Computed values

CaAg on β-Ga$_2$O$_3$(001) by r2SCAN meta-GGA -> interface energy -4.17 J/m²
I4/mmm TiH2(112) on Fm-3m PbS(100) by r²SCAN+rVV10 (remark: this method failed a lab check: work of separation) -> work of separation 1.19 J/m²
NiSi$_{0.5}$Ge$_{0.5}$(010)//Si$_{0.5}$Ge$_{0.5}$(001) interface, C on Ge/Si site, 1.62×10¹⁴ per cm² by HSE06 hybrid DFT (remark: another sort of site lies lower; an idealized interface; the same calculation in r2SCAN failed its lab check) -> segregation energy (from the interior of Si0.5Ge0.5) -0.85 eV, segregation energy (from the interior of NiSi0.5Ge0.5) -1.98 eV, partition energy (inside NiSi0.5Ge0.5 less inside Si0.5Ge0.5) 1.13 eV, shift of the electron barrier (doped less clean) -0.02 eV
Au(111) on Nb2O5(111) (B-type pentoxide structure) by r²SCAN+rVV10 (remark: this method failed a lab check: a work of adhesion's change between two substrates) -> work of separation 0.49 J/m², work of adhesion (at most twice the metal's surface energy) 0.49 J/m², contact angle 127 degrees
P-421m BaTe3(001) on Pnnm FeP2(101) by r²SCAN+rVV10 with HSE06 band edges -> valence offset (film less substrate) -0.17 eV, conduction offset (film less substrate) -0.40 eV
ScAl$_3$(100) [Pm-3m]/NbN(100) [Fm-3m] stack by r²SCAN+rVV10 -> work of separation 1.92 J/m², shortest distance across 2.19 Å, contact potential 0.58 eV
Cu(100) [Fm-3m]/LaTe(100) [Fm-3m] stack by r²SCAN+rVV10 -> work of separation 1.64 J/m², shortest distance across 2.67 Å, contact potential 1.74 eV
amorphous Hf$_{0.9}$Ti$_{0.1}$O$_2$ gate dielectric on monolayer MoS$_2$ by r²SCAN with hybrid band edges (remark: a learned potential made the glass; this method failed its lab check) -> electron barrier 1.972 eV, hole barrier 1.765 eV
TaN(100) contact to monolayer MoSSe (Se side down) by r²SCAN+rVV10 with HSE06 band edges (remark: this method failed a lab check: a barrier's change between two contacts, against spectra) -> electron barrier 0.453 eV, hole barrier 1.494 eV
NbN(100) [Fm-3m]/BiF$_3$(010) [Pnma] stack by r²SCAN+rVV10 -> shortest distance across 2.11 Å, interface dipole -1.15 eV
BiScO$_3$–La$_{0.5}$Y$_{0.5}$LuO$_3$ heterointerface on a (001) BiScO$_3$ substrate by a dielectric-dependent hybrid+SOC -> hole barrier from the first layer into the second 0.391 eV, calculated first layer's gap 3.488 eV, calculated second layer's gap 6.431 eV
interface between Ge and the Si(110) substrate by r2SCAN meta-GGA -> valence band offset (Ge less Si) 0.85 eV, conduction band offset (Ge less Si) 0.02 eV
TiSi$_2$(010) [Cmcm]/HoAs(100) [Fm-3m] stack by r²SCAN+rVV10 -> work of separation 1.72 J/m², shortest distance across 2.55 Å, contact potential -0.35 eV
crystalline NbN/amorphous Al$_2$O$_3$, with 2 O/nm² at the interface by r2SCAN meta-GGA (remark: a learned potential made the glass) -> work function of the parted electrode 4.823 eV, unrelaxed work of separation 2.767 J/m²
Cmc21 MoP2(111) on I-42d AgGaS2(101) by r²SCAN+rVV10 with HSE06 band edges (remark: this method failed a lab check: a barrier's change between two metals on one substrate) -> electron barrier 0.97 eV, hole barrier 1.30 eV
PtSi on CdSe(0001) by r²SCAN with HSE06 band edges (remark: this method failed a lab check: a barrier's change between two contacts on one III–V crystal; this method failed a lab check: a barrier's change between two nitrides or other such compounds on Si or Ge) -> electron barrier 0.15 eV, hole barrier 1.27 eV